Task: estimate the r2SCAN+rVV10 result for the etch step (*O)3Si(NH2) + HF(g) + NH3(g) → (*O)2SiF(NH2) + *OH + NH3(g) (HF breaking the Si-O back bond, with NH3 as the proton's relay) on α-cristobalite SiO2(101) with 4.9 NH2 per nm² (lateral cell size: 1.63 nm²) (remark: this method missed its lab check on barriers; a better way to the gas may need less; the surface is metastable, as it has a lower form).
Answer: effective barrier (largest energy rise from an earlier to a later state along the pathway, including desorption) 1.36 eV

Task: estimate the HSE06 ΔSCF on r2SCAN+rVV10 geometries result for a C atom (bonded to H, 2 C and Hf; one of 5 alike) of intact adsorbed HfCp(NMe2)3 on bare monoclinic HfO2(-111) (coverage 0.76 per nm²) (remark: its lab check passed, but had no case like this).
Answer: C 1s XPS binding energy referred to the vacuum level of the surface before adsorption and calibrated to a single measured peak 289.83 eV

Q: What does LAK on r2SCAN geometries give for an O atom (bonded to 1 In, 1 Ga and 1 Zn at 1.82 to 2.11 Å) in amorphous InGaZnO4 (defect-free, quenched sample 4) (remark: such values missed their lab check; a learned potential made the glass)?
A: The electric quadrupole coupling constant C_Q of the O-17 nucleus is 5.27 MHz.

Task: estimate the CCSD(T)//ωB97X-D3(BJ) result for dissociative electron ionisation of an isolated RhHCl molecule giving neutral RhH, Cl⁺ and 2 outgoing electrons (remark: not checked against measurements).
Answer: reaction threshold energy from thermochemistry at 0 K 16.09 eV

Q: What does HSE06-D3(BJ)//r2SCAN+rVV10 give for the reaction Ge2H6(g) → Ge2H5* + H* (dissociative adsorption) at two neighbouring top atoms (bare Si and bare Si) on H-terminated Si(111) except at the reaction site (1.15 nm² simulation cell) (remark: r2SCAN+rVV10 missed its lab check on barriers)?
A: The transition-state energy relative to the adsorbed state is 0.11 eV, the E_TS − E(separated reactants) is -0.43 eV and the reverse reaction barrier is 2.52 eV.

Q: What does r2SCAN+rVV10 give for the reaction Ru(HCOO)2* → Ru(HCOO)2(g) at the added Ru atom (originally bonded to 3 Ru) on Ru(0001) with an adatom (1.57 nm² cell) (remark: not checked against measurements; its electronic state is in doubt)?
A: The desorption energy (E_des) of the etch product is 4.53 eV.